Calculated properties

* Al3As2Sb in Pmn21, no. 31, Al-site Sn (next to 4 As), 1-in-12 replacement: DFT-r2SCAN (remark: doubtful) substitution energy E_sub 1.81 eV
* Zr3Ni4Si2 in P-62m: DFT-PBEsol E_form -0.75 eV atom⁻¹
* Y3Mn3S8 (yttrium manganese sulfide) in R-3m, no. 166, neutral antisite S on the Mn sublattice (6-fold site), 28-site supercell: N12 (remark: not the ground state) near-Fermi-level density of states (DOS, window half-width ≈ 0.4 eV) 0.254 states/eV per atom, spin polarization P close to the Fermi level -25.65 %, net spin magnetisation per cell 24.04 μ_B, largest local spin magnetic moment μ_spin 4.112 μ_B
* RuNiGaAl intermetallic in Pmmm, no. 47: DFT-PBEsol near-Fermi-level density of states (DOS, window half-width ≈ 0.4 eV) 0.331 states/eV per atom
* NbWMo2 intermetallic in F-43m, no. 216, (110) surface, 9.0-Å-thick slab: DFT-r2SCAN surface energy σ 3.01 J/m²
* MgTiAu4, (010) film, about 9 Å thick ({001} on the underlying tetragonal axes), with Cu for the outermost Au: WC calculated band gap E_g 0.00 eV
* TiZnGa intermetallic in P-6m2, no. 187, (11-20) surface, 12.5-Å-thick slab: DFT-HSE06 calculated band gap E_g 0.00 eV
* Ti3Cu4Si2 in P-62m: DFT (LDA) near-Fermi-level density of states (DOS, window half-width ≈ 0.2 eV) 0.478 states/eV per atom